DFT results

Task: estimate the r2SCAN result for HgZn2P2O8 (space group P-1, triclinic).
Answer: formation energy from the elements -1.9 eV/atom

Task: estimate the r2SCAN result for barium hexafluoropalladate (space group R-3m, rhombohedral).
Answer: formation energy from the elements -2.6 eV/atom

As measured, MoB2 (hexagonal, P6/mmm) has a formation enthalpy of -96.2 kJ/mol (298 K).
Task: estimate the r2SCAN result for molybdenum diboride (space group P63/mmc, hexagonal).
Answer: formation energy from the elements -0.3 eV/atom

Q: What does r2SCAN give for InCdRh3Y (space group P3m1, trigonal)?
A: The formation energy from the elements is -0.6 eV/atom.

Q: What does HSE06 give for SnP2S6 (space group R3, rhombohedral)?
A: The formation energy from the elements is -0.3 eV/atom.

Q: What does r2SCAN give for Ag3Na2Sb5Te10 (space group C2/m, monoclinic)?
A: The formation energy from the elements is -0.3 eV/atom.

Q: What does r2SCAN give for KGeAs (space group R3m, rhombohedral)?
A: The formation energy from the elements is -0.4 eV/atom.

Q: What does r2SCAN give for HfUC2 (space group I41/amd, tetragonal)?
A: The formation energy from the elements is -0.6 eV/atom.

Task: estimate the r2SCAN result for TiOF2 (space group P2/m).
Answer: formation energy from the elements -3.5 eV/atom

Measurements on NaNbO3 (Pbcm) find a formation enthalpy of -1315.9 kJ/mol (298 K).
Task: estimate the r2SCAN result for sodium niobate (space group R3c, rhombohedral).
Answer: formation energy from the elements -2.8 eV/atom

Q: What does r2SCAN+rVV10 give for SnPdScLi (space group F-43m, cubic)?
A: The formation energy from the elements is -0.8 eV/atom.

Measurements on BaWO4 (tetragonal, I41/a) find a formation enthalpy of -1634 kJ/mol.
Q: What does r2SCAN give for barium tungstate (space group I41/amd, tetragonal)?
A: The formation energy from the elements is -2.8 eV/atom.

Task: estimate the r2SCANh result for NbMoO6H (space group Pc, monoclinic).
Answer: formation energy from the elements -2.2 eV/atom

Task: estimate the r2SCAN+rVV10 result for AlVO4 (space group Cmcm).
Answer: formation energy from the elements -2.9 eV/atom

Task: estimate the PBE result for GaSrLi (space group P-6m2, hexagonal).
Answer: formation energy from the elements -0.2 eV/atom

Task: estimate the r2SCAN+rVV10 result for Ir2Y4Li3I6 (space group Pm, monoclinic).
Answer: formation energy from the elements -1.2 eV/atom

Task: estimate the r2SCAN result for paraelectric hexagonal GaYO3.
Answer: formation energy from the elements -3.0 eV/atom

Task: estimate the rev-vdW-DF2 result for Pb2BaAs2 (space group R-3m, rhombohedral).
Answer: formation energy from the elements -0.6 eV/atom

Q: What does r2SCAN+rVV10 give for Bi2Ba2LiNa (space group P-6m2, hexagonal)?
A: The formation energy from the elements is -1.0 eV/atom.

Q: What does r2SCAN give for YbMgGe (space group Pnma)?
A: The formation energy from the elements is -0.7 eV/atom.

Task: estimate the r2SCAN+rVV10 result for LuTe2 (space group Immm).
Answer: formation energy from the elements -1.3 eV/atom

Task: estimate the PBEsol result for Cs2NiP (space group P21/m).
Answer: formation energy from the elements -0.3 eV/atom

Task: estimate the r2SCAN result for ZrRuGe (space group P-62m).
Answer: formation energy from the elements -0.8 eV/atom

Task: estimate the r2SCAN+rVV10 result for CuRhLiSb (space group F-43m, cubic).
Answer: formation energy from the elements -0.3 eV/atom

Task: estimate the HSE06 result for Li3ClF6 (space group Cmmm, orthorhombic).
Answer: formation energy from the elements -1.9 eV/atom

Q: What does r2SCAN give for RuBe2 (space group I4/mmm)?
A: The formation energy from the elements is -0.2 eV/atom.

Task: estimate the r2SCAN+rVV10 result for BaBi2Sb (space group P4/mmm).
Answer: formation energy from the elements -0.5 eV/atom

Experimentally, PbI2 (trigonal, P-3m1) has a formation enthalpy of -175.5 kJ/mol (298 K).
Task: estimate the r2SCAN+rVV10 result for PbI2 (space group P42/nmc).
Answer: formation energy from the elements -0.6 eV/atom

Q: What does r2SCAN give for AuBaSi (space group P213, cubic)?
A: The formation energy from the elements is -0.7 eV/atom.

Q: What does r2SCAN+rVV10 give for In2TeSe2 (space group R-3m, rhombohedral)?
A: The formation energy from the elements is -0.5 eV/atom.

Q: What does r2SCAN+U+rVV10 give for MnMgBr4 (space group R-3m, rhombohedral)?
A: The formation energy from the elements is -1.5 eV/atom.

Q: What does r2SCAN give for Zr5NiBi3 (space group P63/mcm)?
A: The formation energy from the elements is -0.5 eV/atom.